Simulation summary

Crystal	Symmetry	System	Theory	Remark	Result
Ca5Ga	P4/mmm	-	AM05	-	calculated VBM–CBM gap 0.00 eV
LaYCN$_2$O$_2$	P3m1	-	WC	doubtful	effective mass of electrons 1.45 mₑ
Ta$_4$NiCo	I422	ε_[001] = +0.5%, uniaxial	DFT (LDA)	-	mean atomic volume 14.9 Å³/atom
RbMgAgTe2	I-4m2	-	DFT-PBEsol	-	lowest ω$_{opt}$(Γ) (< 0 if imaginary) 47.28 cm^-1; direction-averaged optical dielectric constant 6.351; polarization-averaged long-wavelength refractive index 2.520
Sc$_2$RhSn	P4/mmm	-	DFT-PBEsol	-	Debye temperature Θ$_D$ from the average sound velocity 275.5 K
ScSbO$_4$	Cmmm	-	DFT-HSE06	-	calculated minimum vertical band gap 3.407 eV
ordered ZnSe$_{0.8}$Te$_{0.2}$	I$\bar{4}$m2	(100) biaxial strain, ε = -2%	Stillinger-Weber (force field)	without LO-TO splitting	highest Γ-point phonon frequency 340 cm^-1
GeMoO$_4$	I4$_1$md	-	MACE-MPA-0 (machine-learned potential)	-	bulk elastic modulus 200 GPa